DFT results

Crystal & Case & Functional & Remark & ⁶⁷Zn quadrupole coupling constant (C_Q) [MHz] \\
\hline
Ga-Zn-O in the amorphous phase (Ga:Zn at. ratio 1:2) & Zn atom (bonded to 4 O; 2.54 Å from the defect) at interstitial H (charge +1; as a hydroxyl; nearest metals Ga at 2.5 Å, Zn at 2.5 Å, Zn at 2.8 Å, Ga at 3.0 Å and Zn at 3.3 Å) & HSE06 on r2SCAN geometries & such values missed their lab check; a learned potential made the glass; includes a lasting rearrangement of the glass & -17.0 \\